First-principles data

Crystal	Case	Functional	Remark	Areal Bader charge density of the H [e/nm²]
the C54 TiSi2(001) / 6.8 H atoms per nm² / C54 TiSi2(001) junction	listed from the bottom up, close-packed rows parallel, with a the shortest axis and c the longest	r2SCAN	an idealized interface	-4.3
the hcp Ru(0001) / 7 H atoms per nm² / hcp Ru(0001) junction	listed from the bottom up, close-packed rows parallel	r2SCAN	an idealized interface	-1.6